Computed values

crystal; symmetry; case; method; remark; result
x = 1.75 composition of a-SiOₓ modeled by Si₄₀O₇₀; -; reaction Si-Si + HCl → Si-Cl + H-Si of one molecule with one Si-Si bond, avg. over 3 typical bond sites; rev-vdW-DF2 on r2SCAN+rVV10 geometries; "the same calculation in r2SCAN+rVV10 missed its lab check on reaction energies; the glass is a bond-switching model; many such bonds gave no path"; energy change on reaction, starting from the free gas and the gas-free glass (negative when favoured) 0.42 eV
zircon (ZrSiO₄); -; nearest-neighbor P_Si–Y_Zr pair, charge +1, spin 1/2, about Cs symmetry, nucleus: Zr with 8 O at 2.06 to 2.28 Å, 2.28 Å from the atom with the most spin; PBEsol on HSE06 geometries; the isotropic part lacks core polarization; Zr-91 spin-dipolar hyperfine constant A_dip (A∥ = A_iso + 2A_dip) 0.17 MHz
AlSb (F-43m) with a substitutional carbon concentration of 1.1×10²¹ cm⁻³ (6.25% of the antimony sublattice); -; ordered doping with neutral centers, lattice parameters constrained to undoped r2SCAN+rVV10 values, excluding spin-orbit coupling; LAK on r2SCAN geometries; not checked against measurements; root-mean-square matrix element for hole scattering by dopants, multiplied by the cell volume, at wavevector transfer 0.72 Å⁻¹ and 0.22 eV from the band edge 140 eV Å³
Al_6/SiO₂(101) (α-cristobalite, 2.4 OSiMe3 nm⁻², 2.4 OH nm⁻²); -; most stable cluster geometry obtained, surface reaction not included; DFT-PBEsol; "the same calculation in r2SCAN+rVV10 missed its lab check; may include a change of the surface itself; an atom lies within the surface; includes the cost of raising sunken adatoms to the surface; rests on an intact structure that is metastable against reacting with the surface"; "binding energy per atom relative to isolated adatoms (positive = bound) 1.48 eV; energy to remove one atom from the cluster as an isolated adatom 2.43 eV"
molybdenum carbide (Mo₂C); Pbcn; Sc solute, chemical-potential range limited by precipitation of the pure elements or by vacancies forming spontaneously, without other compounds as competing phases; DFT (r2SCAN); this method missed its lab check; "activation energy for Mo-vacancy-mediated diffusion at equilibrium under Mo-rich conditions, referenced to the most stable site 5.09 eV; equilibrium activation energy for diffusion by the Mo vacancy mechanism, relative to its most stable site (C-rich limit) 4.84 eV"
β-Ga₂O₃; C2/m; Ag_Ga center, charge 0, spin 1, on the Ga site with 6 O at a mean 2.00 Å, about Cs symmetry; r2SCAN on HSE06 geometries; -; "total spin population on the Ag atoms 0.81 electrons; total spin population on the Ga atoms 0.01 electrons; total spin population on the O atoms 1.18 electrons"
Mo₃Al intermetallic; Pm3̄n; vanadium replacing aluminum, chemical-potential range limited by precipitation of the pure elements or by vacancies forming spontaneously, without other compounds as competing phases; PBEsol on r2SCAN geometries; not checked against measurements; "dissolution energy of V from bulk V (Mo-rich) 0.21 eV; dissolution energy of V from bulk V (Al-rich) 1.16 eV"
clean rhodium (111) surface; -; ordered monolayer of the carboxylic acid C8H8O2 (R-COOH → RCOO* + ½ H2, R = benzyl), packing density 4.6 molecules/nm², 2 per supercell; r2SCAN+rVV10 on rev-vdW-DF2 geometries; not checked against measurements; "energy of reaction per attached molecule starting from the unfunctionalised substrate and the gas (negative if downhill) -1.40 eV; work function of the surface without the monolayer 5.25 eV"
amorphous indium-zinc oxide (2:1 In:Zn); -; O atom (bonded to 3 In at 2.05 to 2.09 Å), quenched, defect-free, sample ID 5; r2SCAN with semicore states; "such values missed their lab check; a learned potential made the glass"; ¹⁷O C_Q 5.26 MHz
GaP; F-43m; recoiling Ga atom, bonded to 4 P, 144-atom cell at 0 K, kicked about 3° off [110], 38° from pointing at a bonded neighbour, on a line that passes 0.2 Å from the Ga atom 3.9 Å ahead, one trajectory after a recoil of 14.3 eV; DFT (r2SCAN); not checked against measurements; stored energy E_stored of the displacement damage after structural relaxation 6.43 eV
rhombohedral LaAlO₃; R3̄c; Si_La center; r2SCAN with HSE06 band edges; this method missed its lab check on levels; "ZPL (h⁺ capture at q = -1) 3.26 eV; lattice reorganization energy λ (h⁺ capture, initial q = -1) 1.34 eV; mean phonon energy E_ph for capture of a hole by the -1 charge state 67 meV; classical barrier ΔE_b for non-radiative hole capture in the -1 charge state 0.69 eV; emission FWHM at 300 K for hole capture in charge state -1 0.76 eV"
bixbyite In₂O₃; -; Be_In center, charge +1, spin 1, on the In site with 6 O at a mean 2.19 Å, about C1 symmetry, nucleus: In with 6 O at 2.14 to 2.32 Å, 2.24 Å from the atom with the most spin; hybrid DFT (HSE06); a lower, rearranged state exists; "local spin population from Voronoi analysis -0.005 electrons; s-orbital spin population in the atom's PAW sphere -0.003 electrons; local p-channel spin population (PAW-sphere projection) -0.005 electrons"
tetragonal W₂N of β-Mo₂N type, bare (001) surface; -; ordered monolayer of the thiol C4H10S (R-SH → RS* + ½ H2, R = butyl), packing density 3.64 molecules/nm², 2 per supercell; rev-vdW-DF2; -; "no. of gauche bonds in tails 0 per cell; number of adsorbate–surface bonds averaged over the molecules 3 per molecule; average adsorbate–substrate bond length d(S–W) 2.73 Å"
niobium silicide (NbSi₂); P6₂22; freestanding 1.62-nm-thick (101̄0)-oriented thin film, 23 atomic planes thick, silicon outermost on each side, initially 0.66 Å from the silicon plane beneath, conduction along [12̄10] at 300 K, decomposed by atomic-sphere weights; DFT (r2SCAN); -; "relative contribution of atomic layer 19 from the top (silicon) to the ballistic conductance 1.0 %; relative contribution of atomic layer 20 from the top (silicon) to the ballistic conductance 0.8 %; relative contribution of atomic layer 21 from the top (niobium) to the ballistic conductance 12.8 %; relative contribution of atomic layer 22 from the top (silicon) to the ballistic conductance 0.8 %; relative contribution of atomic layer 23 from the top (silicon) to the ballistic conductance 3.4 %"
a single Pt adatom on Zn(0001); -; -; r2SCAN+rVV10; the adatom is metastable, as it's lower once it enters or rearranges the surface; "nearest-neighbour distance to Zn at the preferred adsorption site 2.38 Å; height above the topmost atom of the clean surface at the most stable adsorption site 1.62 Å; Bader charge q in the most favorable site -0.76 e; absolute Hirshfeld spin moment of the adatom at its most stable site 0.00 Bohr magnetons"
otherwise clean InAs(110); -; reaction C2H5* + H* → C2H6(g) (recombinative desorption) at two top atoms that face each other across a trough (In-C2H5 and As-H), 1.57 nm² cell; r2SCAN+rVV10; -; "q_B(reacting In, TS) 0.86 e; q_B(reacting As, TS) -0.64 e; q_B(reacting H, TS) 0.08 e; q_B(reacting C, TS) -0.37 e"
wurtzite Al₀.₆₇Sc₀.₃₃N co-doped with Mg (4.17% of cation sites) and Si (4.17% of cation sites); -; stress-free, single Al₂₈Sc₁₆Si₂Mg₂N₄₈ special quasirandom structure, collective polarization reversal through the hexagonal-BN-like intermediate; DFT-PBEsol; not checked against measurements; "polarization switching barrier 55.1 meV per formula unit; energy of the switched state relative to the initial state, with the dopant sites unchanged 3.7 meV per formula unit; c-axis spontaneous polarization, half the polarization change on switching 109.9 μC cm⁻²"
reaction SiH4* + Cl* → SiH3* + HCl* on Si-terminated PtSi(011) (axes b < a < c) precovered with 6.3 Cl per nm²; -; surface cell area 1.58 nm²; r2SCAN+rVV10//rev-vdW-DF2; "the same calculation in rev-vdW-DF2 missed its lab check on clean surfaces' barriers; only an estimate, as no saddle converged"; ΔE_TS relative to the clean surface (gas-phase reference for both) 0.98 eV
gallium aluminum phosphide (Ga₃AlP₄); P4̄3m; Na_Al center, ordered phase of the alloy; DFT (r2SCAN); "the spin is unsure; this charge state isn't settled"; "μ_Na in the PAW sphere at defect charge state q = +1 0.03 Bohr magnetons; μ_Na in the PAW sphere at defect charge state q = 0 0.02 Bohr magnetons"
Mo; Im3̄m; pair of boron and carbon interstitials, 108-site supercell, B–C distance 1.64 Å, 3 shared host neighbors, B coordinated by 6 Mo and C by 6 Mo; PBEsol on rescaled r2SCAN geometries; "not checked against measurements; the interaction reaches far, so further shells and periodic images may matter"; E_b (positive if bound) 0.000 eV
Re adatom on a free-standing 1T-PtSe₂ monolayer with a nearest-neighbour Se divacancy across the layer, one vacancy in the top and one in the bottom face; -; -; RPBE on r2SCAN+rVV10 geometries; "not checked against measurements; may not be converged; a trap on the path costs more to leave"; energy barrier for passing through the monolayer from the landing site 0.59 eV
SnCl₄ + BBr₃ → SnBrCl₃ + BBr₂Cl (gas-phase ligand exchange); -; -; CCSD(T)//ωB97X-D3(BJ); not checked against measurements; Δ_rH(298 K) -23.0 kJ mol⁻¹
amorphous indium-gallium oxide (1:1 In:Ga); -; Ga atom (bonded to 5 O at 1.88 to 1.98 Å), quenched, defect-free, sample ID 7; r2SCAN with semicore states; "such values missed their lab check; a learned potential made the glass"; ⁷¹Ga quadrupolar coupling constant C_Q 8.8 MHz
BN; F4̄3m; Hᵢ center, q = +1; r2SCAN + T-matrix; "not checked against measurements; the defect's scattering is probably a little low; a charged defect's resonance can depend on the cell's size; rough, as an atom is too loosely held to be harmonic"; ν_res, lowest resonant scattering frequency of phonons, sharp or broad, from phase shifts 9.4 THz